compound & symmetry & theory & result \\
\hline
Y4Rh7Ge6 & Im-3m & r²SCAN & ΔEf -1.0 eV atom⁻¹ \\
trigonal barium antimonate & P-31m, #162 & r²SCAN & magnitude of CQ(Sb) 41.7 MHz; Sb NQR frequency ν_NQR (highest line) 12.5 MHz; main component Vzz of the EFG tensor at O 8.39 ×10²¹ V/m²; oxygen electric field gradient (EFG) asymmetry parameter 0.97; magnitude of CQ(O) 5.19 MHz; O NQR frequency ν_NQR (highest line) 1.38 MHz \\
monoclinic Pd3PtSb & C2/m, #12 & r²SCAN & Pd 4d contribution to N(EF) in states per eV per Pd atom 0.36; Pt 5d contribution to N(EF) in states per eV per Pt atom 0.46; Sb 5s contribution to N(EF) in states per eV per Sb atom 0.087; Sb 5p contribution to N(EF) in states per eV per Sb atom 0.39 \\
orthorhombic Au2Al & Pnma, #62 & r²SCAN & elastic stiffness constant C44 41.5 GPa; elastic stiffness constant C55 45.8 GPa; elastic stiffness constant C66 26.8 GPa \\
Rb2TeSe2 & Cmc21 & r²SCAN with spin–orbit coupling & valence-band spin-splitting energy 0.00 meV; energy separation of the spin-split conduction bands 20 meV; spin-splitting coefficient α for conduction electrons 0.61 eV Å \\
tetragonal Zr2PtIn & P4/mmm, #123 & r²SCAN & mean interband ε″ (800–2500 nm) 36 \\
monoclinic Mo8P5 & Pm, #6 & r²SCAN & Mo 4d contribution to N(EF) in states per eV per Mo atom 0.78; P 3p contribution to N(EF) in states per eV per P atom 0.068 \\
monoclinic Zn3Ga2(SeO3)6 & P21/c, #14 & r²SCAN shifted to the HSE06 gap & refractive index n (λ → ∞) 1.87; high-frequency relative permittivity 3.49; RI at 589 nm 1.90; birefringence Δn at long wavelengths 0.084; birefringence (λ = 589 nm) 0.091; constringence 38 \\
orthorhombic La2Rh3Sn5 & Cmc21, #36 & r²SCAN & density of states at the Fermi level with spin-orbit coupling 0.51 per eV per atom \\
rhombohedral K4BeP2 & R-3m, #166 & HSE06 & theoretical band-gap energy 1.9 eV \\
monoclinic NbMn2P12 & C2/c, #15 & r²SCAN & magnitude of CQ(Mn) 39.4 MHz; Mn NQR frequency ν_NQR (highest line) 10.5 MHz \\
hexagonal Cs6K3GaSb4 & P63/mmc, #194 & r²SCAN+rVV10 & ΔEf -0.6 eV atom⁻¹ \\
trigonal GaAmTeO6 & P-31c, #163 & r²SCAN & hole effective mass in the ab plane 10 m0; effective hole mass along the crystallographic c axis 6.2 m0 \\
Cu3P2Se8 & P-3m1 & r²SCAN+rVV10 shifted to the HSE06 gap & ordinary refractive index at 589 nm 3.36; refractive index nc at 589 nm 3.63 \\
tetragonal Sc5Au4Ga & P4/mmm, #123 & r²SCAN & maximum ρλ over the transport axes 19.1 ×10⁻¹⁶ Ω m² \\
tetragonal MoMnAl2 & P4mm, #99 & r²SCAN & ratio of absorption cross-section to particle volume for a small sphere suspended in water at wavelengths of 400 to 700 nm 6.4 μm²/μm³; ratio of absorption cross-section to particle volume for a small sphere suspended in water at wavelengths of 700 to 1350 nm 1.8 μm²/μm³ \\
orthorhombic Nb2SeSBr2 & Imm2, #44 & r²SCAN & electron effective mass mn* (density of states) 2.1 m0; effective conduction band density of states (300 K) 7.8e+19 cm^-3; splitting between the lowest and second-lowest conduction bands 0.34 eV; hole mass 5.5 m0; DOS effective mass m*_DOS (holes) 4.1 m0; effective density of states for holes at T = 300 K 2.1e+20 cm^-3 \\
Sc2MgFeC & P4/mmm & r²SCAN & ΔEf -0.3 eV atom⁻¹ \\
BiGaTi2S6 & P21/m & r²SCAN & density of states at the Fermi energy 0.14 per eV per atom \\
orthorhombic Na2Os2O7 & Imma, #74 & r²SCAN & avg. Bader vol. (Na) 8.7 Å3; avg. Bader vol. (Os) 10.0 Å3; avg. Bader vol. (O) 13.8 Å3 \\
triclinic C10H10MnN8O6 & P-1, #2 & HSE06 & theoretical band-gap energy 4.3 eV \\
monoclinic K2Au2UTe4 & C2/m, #12 & r²SCAN+rVV10 & ΔE_hull 25 meV atom⁻¹; E_coh per atom 3.67 eV atom⁻¹; ρ 7.29 g/cm³; spin-orbit-corrected formation energy per atom -0.830 eV atom⁻¹ \\
antiperovskite Ca3PbO & Pm-3m, #221 & HSE06 & theoretical minimum direct band gap 0.41 eV; theoretical band gap in the presence of spin-orbit coupling 0.00 eV \\
monoclinic Cu3GeSe3S & Cm, #8 & r²SCAN & magnitude of CQ(S) 20.1 MHz; S NQR frequency ν_NQR (highest line) 10.0 MHz \\